{"formula": "orthorhombic Ca2CuO3 (dicalcium cuprate)", "sg": "Immm", "case": "pair of Ca_Cu and Cu_Ca antisite defects, charge: 0", "xc": "r²SCAN", "energy to exchange two nearby atoms [eV]": 3.73}
{"formula": "post-perovskite calcium iridate", "case": "pair of Ca_Ir and Ir_Ca antisite defects, charge: 0", "xc": "r²SCAN", "energy to exchange two nearby atoms [eV]": 4.11}
{"formula": "LiNbO3-type ZnTiO3", "sg": "R3c", "case": "Ti and Zn on each other's sites, charge: 0", "xc": "r²SCAN", "energy to exchange two nearby atoms [eV]": 0.44}
{"formula": "Mn7C3", "sg": "Pnma", "case": "C and Mn on each other's sites, charge: 0", "xc": "r²SCAN", "remark": "ends as another defect, in which an exchanged atom lies far from the site that it was given", "energy to exchange two nearby atoms [eV]": 3.79}
{"formula": "monoclinic Ba2SiSe4", "sg": "P21/m", "case": "pair of Ba_Si and Si_Ba antisite defects, charge: 0", "xc": "r2SCAN+rVV10", "remark": "ends as another defect, in which an exchanged atom lies far from the site that it was given", "energy to exchange two nearby atoms [eV]": 5.30}
{"formula": "monoclinic YBiO4 (yttrium bismuth oxide)", "sg": "P2/c", "case": "pair of Bi_Y and Y_Bi antisite defects, charge: 0", "xc": "r²SCAN", "energy to exchange two nearby atoms [eV]": 1.58}
{"formula": "La2HfIn9", "sg": "P4/mmm", "case": "Hf and La on each other's sites, charge: 0", "xc": "r²SCAN", "energy to exchange two nearby atoms [eV]": 0.41}
{"formula": "rhombohedral SrSn2As2 (strontium tin arsenide)", "sg": "R-3m", "case": "pair of Sn_Sr and Sr_Sn antisite defects, charge: 0", "xc": "r2SCAN+rVV10", "energy to exchange two nearby atoms [eV]": 1.17}
{"formula": "monoclinic Ba5Sb5As2", "sg": "C2/m", "case": "pair of As_Sb and Sb_As antisite defects, charge: 0", "xc": "r2SCAN+rVV10", "energy to exchange two nearby atoms [eV]": -0.05}
{"formula": "tetragonal intermetallic ErMn12", "sg": "I-4m2", "case": "pair of Er_Mn and Mn_Er antisite defects, charge: 0", "xc": "r²SCAN", "energy to exchange two nearby atoms [eV]": 2.59}
{"formula": "beta-silicon carbide", "case": "pair of C_Si and Si_C antisite defects, charge: 0", "xc": "r²SCAN", "energy to exchange two nearby atoms [eV]": 5.96}
{"formula": "orthorhombic intermetallic SrAuIn", "sg": "Pnma", "case": "pair of Au_In and In_Au antisite defects, charge: 0", "xc": "r²SCAN", "energy to exchange two nearby atoms [eV]": 0.57}
{"formula": "skutterudite iridium triphosphide", "sg": "Im-3", "case": "pair of Ir_P and P_Ir antisite defects, charge: 0", "xc": "r²SCAN", "energy to exchange two nearby atoms [eV]": 5.45}
{"formula": "orthorhombic Ba4Ru3O10 (barium ruthenium oxide)", "sg": "Cmce", "case": "pair of Ba_Ru and Ru_Ba antisite defects, charge: 0", "xc": "r²SCAN", "remark": "ends as another defect, in which an exchanged atom lies far from the site that it was given", "energy to exchange two nearby atoms [eV]": 4.99}
{"formula": "monoclinic CsMnS3C3N3", "sg": "P21/c", "case": "pair of Cs_Mn and Mn_Cs antisite defects, charge: 0", "xc": "r²SCAN", "remark": "ends as another defect, in which an exchanged atom lies far from the site that it was given", "energy to exchange two nearby atoms [eV]": 1.45}
{"formula": "monoclinic calcium pyroniobate", "case": "pair of Ca_Nb and Nb_Ca antisite defects, charge: 0", "xc": "r²SCAN", "energy to exchange two nearby atoms [eV]": 2.37}
{"formula": "alpha-antimony(III) telluride", "case": "pair of Sb_Te and Te_Sb antisite defects, charge: 0", "xc": "r2SCAN+rVV10", "energy to exchange two nearby atoms [eV]": 1.00}
{"formula": "hexagonal Al7C3N3", "sg": "P63mc", "case": "pair of C_N and N_C antisite defects, charge: 0", "xc": "r²SCAN", "energy to exchange two nearby atoms [eV]": -1.68}
{"formula": "monoclinic Ca4GdO(BO3)3 (gadolinium calcium oxyborate)", "sg": "Cm", "case": "pair of Ca_Gd and Gd_Ca antisite defects, charge: 0", "xc": "r²SCAN", "energy to exchange two nearby atoms [eV]": 0.38}
{"formula": "Sb8Se3S9", "sg": "P-1", "case": "S and Se on each other's sites, charge: 0", "xc": "r2SCAN+rVV10", "energy to exchange two nearby atoms [eV]": -0.04}
{"formula": "SrZn11", "sg": "I41/amd", "case": "Sr and Zn on each other's sites, charge: 0", "xc": "r²SCAN", "remark": "ends as another defect, in which an exchanged atom lies far from the site that it was given", "energy to exchange two nearby atoms [eV]": 3.59}
{"formula": "orthorhombic Zr2CuSi4 (zirconium copper silicide)", "sg": "Cmcm", "case": "pair of Cu_Si and Si_Cu antisite defects, charge: 0", "xc": "r²SCAN", "energy to exchange two nearby atoms [eV]": 0.87}
{"formula": "hexagonal intermetallic CaZnSn", "sg": "P63mc", "case": "pair of Sn_Zn and Zn_Sn antisite defects, charge: 0", "xc": "r²SCAN", "energy to exchange two nearby atoms [eV]": 1.17}
{"formula": "cubic Ni3S4 (trinickel tetrasulfide)", "sg": "Fd-3m", "case": "pair of Ni_S and S_Ni antisite defects, charge: 0", "xc": "r²SCAN", "energy to exchange two nearby atoms [eV]": 3.47}
{"formula": "monoclinic B2S2O9", "sg": "C2", "case": "pair of O_S and S_O antisite defects, charge: 0", "xc": "r2SCAN+rVV10", "remark": "ends as another defect, in which an exchanged atom lies far from the site that it was given", "energy to exchange two nearby atoms [eV]": 11.23}
{"formula": "orthorhombic intermetallic DyZn2", "sg": "Imma", "case": "pair of Dy_Zn and Zn_Dy antisite defects, charge: 0", "xc": "r²SCAN", "energy to exchange two nearby atoms [eV]": 2.90}
{"formula": "B3 aluminium phosphide", "case": "pair of Al_P and P_Al antisite defects, charge: 0", "xc": "r²SCAN", "energy to exchange two nearby atoms [eV]": 5.32}
{"formula": "trigonal ZnSiF6 (zinc fluorosilicate)", "sg": "P-31c", "case": "pair of Si_Zn and Zn_Si antisite defects, charge: 0", "xc": "r²SCAN", "energy to exchange two nearby atoms [eV]": 3.91}
{"formula": "orthorhombic Sc2Te3 (scandium(III) telluride)", "sg": "Fddd", "case": "pair of Sc_Te and Te_Sc antisite defects, charge: 0", "xc": "r2SCAN+rVV10", "remark": "ends as another defect, in which an exchanged atom lies far from the site that it was given", "energy to exchange two nearby atoms [eV]": 6.37}
{"formula": "tetragonal Rh2YB2C", "sg": "I4/mmm", "case": "pair of B_Rh and Rh_B antisite defects, charge: 0", "xc": "r²SCAN", "energy to exchange two nearby atoms [eV]": 4.02}
{"formula": "monoclinic Zn2TeSe", "sg": "Cm", "case": "pair of Te_Zn and Zn_Te antisite defects, charge: 0", "xc": "r2SCAN+rVV10", "energy to exchange two nearby atoms [eV]": 4.72}
{"formula": "La2ScMgO", "sg": "P4/mmm", "case": "Mg and Sc on each other's sites, charge: 0", "xc": "r²SCAN", "energy to exchange two nearby atoms [eV]": 0.72}